| Crystal | Symmetry | Theory | Calculated bandgap energy [eV] |
|---|---|---|---|
| SiOI₂ | C2 | HSE06 hybrid DFT | 4.49 |